1. gaseous BF3(NCMe), name: (acetonitrile)trifluoroboron: binary-encounter-Bethe (BEB) theory on Hartree-Fock orbitals with an ωB97M-V threshold (remark: not checked against measurements; its ionization threshold is unsure) total electron-impact ionization cross section at 15 eV 0.105 Å², total electron-impact ionization cross section at 20 eV 1.20 Å²